Calculated properties

| Compound | System | Theory | Remark | Result |
|---|---|---|---|---|
| a-SiO₂ (4.1 OH/nm²) | etch step (*O)2Si(OH)2 + H2O(g) → (*O)Si(OH)3 + *OH (H2O breaking the Si-O back bond, with a neighbouring group of the surface as the proton's relay; once the site has reacted with 1 H2O), Si site, reactant r(Si-O) = 1.62, 1.63, 1.63, 1.64 Å, rupture of the 1.64 Å bond, A_cell = 1.45 nm² | r2SCAN+rVV10 | one patch of a glass that a learned potential made; one site of one small amorphous model; the surface is metastable, as it has a lower form | vibrational zero-point correction to ΔE‡ with respect to the pre-reaction adsorption complex -0.10 eV; zero-point correction to the barrier measured from the separated reactants 0.01 eV; ZPE correction to the reactant adsorption energy 0.11 eV; zero-point energy correction to the reaction energy relative to the separated reactants 0.09 eV |
| loss of one H atom from adsorbed CH₃CHCHCH₂ to the Ru(10-11) surface, leaving CH₂CHCHCH₂* and H* | - | harmonic transition-state theory on optB88-vdW//rev-vdW-DF2 | the same calculation in rev-vdW-DF2 missed its lab check on barriers | log10 of the rate constant of the forward reaction in s⁻¹ at 200 °C 9.9; log10 of the rate constant of the forward reaction in s⁻¹ at 300 °C 10.5; log10 of the rate constant of the forward reaction in s⁻¹ at 400 °C 10.8; log10 of the reverse reaction rate per site in s⁻¹ at unit coverages and 300 °C 6.6 |